Calculations on gaseous MoCl(CO)5⁺ (triplet, cation of: pentacarbonylchloromolybdenum) with PBE0-D3(BJ)//ωB97X-D3(BJ) (remark: the singlet is spin-contaminated, so the true gap is probably about twice this) yield a ΔE_elec(singlet − triplet) of 0.21 eV. With PBE0-D3(BJ)//ωB97X-D3(BJ), we obtain for gaseous SO (name: sulfur monoxide) (remark: the singlet is spin-contaminated, so the true gap is probably about twice this) a ΔE_elec(singlet − triplet) of 0.31 eV. With B2GP-PLYP-D3(BJ)//ωB97X-D3(BJ), we obtain for gaseous Mo(OH)3⁻ (triplet, anion of: trihydroxomolybdenum) (remark: the singlet is spin-contaminated, so the true gap is probably about twice this; spin-contaminated) a ΔE_elec(singlet − triplet) of 0.36 eV. With PBE0-D3(BJ)//ωB97X-D3(BJ), we obtain for gaseous Re(OH)2⁺ (triplet, cation of: dihydroxorhenium) (remark: the singlet is spin-contaminated, so the true gap is probably about twice this; a ground state's spin is unsure) a ΔE_elec(singlet − triplet) of 0.23 eV. With B2GP-PLYP-D3(BJ)//ωB97X-D3(BJ), we obtain for gaseous Ti(C5Me5)(OMe) (name: methoxo(pentamethylcyclopentadienyl)titanium) (remark: the singlet is spin-contaminated, so the true gap is probably about twice this) a ΔE_elec(singlet − triplet) of 0.36 eV. Calculations on gaseous MoOI2 (name: diiodooxomolybdenum) with ωB97M-V//ωB97X-D3(BJ) (remark: the singlet is spin-contaminated, so the true gap is probably about twice this) yield a ΔE_elec(singlet − triplet) of 0.29 eV. Calculations on gaseous OsF3⁺ (triplet, cation of: osmium trifluoride) with r²SCAN-D4//ωB97X-D3(BJ) (remark: the singlet is spin-contaminated, so the true gap is probably about twice this) yield a ΔE_elec(singlet − triplet) of 0.33 eV. With ωB97M-V//ωB97X-D3(BJ), we obtain for gaseous SbO⁻ (triplet, anion of: antimony monoxide) (remark: the singlet is spin-contaminated, so the true gap is probably about twice this) a ΔE_elec(singlet − triplet) of 0.21 eV. With B2GP-PLYP-D3(BJ)//ωB97X-D3(BJ), we obtain for gaseous TiCp⁺ (triplet, cation of: (cyclopentadienyl)titanium) (remark: the singlet is spin-contaminated, so the true gap is probably about twice this) a ΔE_elec(singlet − triplet) of 0.42 eV. Calculations on gaseous Rh(EtCp) (name: (ethylcyclopentadienyl)rhodium) with ωB97M-V//ωB97X-D3(BJ) (remark: the singlet is spin-contaminated, so the true gap is probably about twice this) yield a ΔE_elec(singlet − triplet) of 0.25 eV. With ωB97M-V//ωB97X-D3(BJ), we obtain for gaseous WClBr4⁻ (triplet, anion of: tetrabromochlorotungsten) (remark: the singlet is spin-contaminated, so the true gap is probably about twice this) a ΔE_elec(singlet − triplet) of 0.34 eV. Calculations on gaseous RuF(CO)⁻ (triplet, anion of: carbonylfluororuthenium) with r²SCAN-D4//ωB97X-D3(BJ) (remark: the singlet is spin-contaminated, so the true gap is probably about twice this) yield a ΔE_elec(singlet − triplet) of 0.36 eV. With PBE0-D3(BJ)//ωB97X-D3(BJ), we obtain for gaseous VCp2⁺ (triplet, cation of: bis(cyclopentadienyl)vanadium) (remark: the singlet is spin-contaminated, so the true gap is probably about twice this) a ΔE_elec(singlet − triplet) of 0.37 eV. With B2GP-PLYP-D3(BJ)//ωB97X-D3(BJ), we obtain for gaseous WSF⁻ (triplet, anion of: fluorosulfidotungsten) (remark: the singlet is spin-contaminated, so the true gap is probably about twice this; a ground state's spin is unsure) a ΔE_elec(singlet − triplet) of 0.29 eV. Calculations on gaseous IrBr2⁻ (triplet, anion of: iridium dibromide) with B2GP-PLYP-D3(BJ)//ωB97X-D3(BJ) (remark: the singlet is spin-contaminated, so the true gap is probably about twice this) yield a ΔE_elec(singlet − triplet) of 0.43 eV. Calculations on gaseous Nb(NtBu)F (name: (tert-butylimido)fluoroniobium) with r²SCAN-D4//ωB97X-D3(BJ) (remark: the singlet is spin-contaminated, so the true gap is probably about twice this) yield a ΔE_elec(singlet − triplet) of 0.18 eV.